Computed values

A sheet of Pb2HgO2Cl2 (space group C2/m) (2 layers) was studied in GAM, where its electron affinity χ equals 3.13 eV.
Within r2SCAN+SOC, the (100) surface plane of cadmium telluride (CdTe) (space group Pmmn, orthorhombic) (t_film = 11.5 Å) is found to have an electron affinity χ of 3.90 eV. Experiment gives CdTe (zinc blende, F-43m) an electron affinity of 4.3 eV.